| formula | symmetry | method | largest site-resolved magnetic moment [Bohr magnetons] | magnetic polarization J [T] | abs(P(EF)) [%] | energy by which FM order is favored over the best competing order [meV per magnetic atom] |
|---|---|---|---|---|---|---|
| Zr4Fe7Si | P-3m1 | r2SCAN meta-GGA | 2.69 | 0.79 | 0.00 | 5 |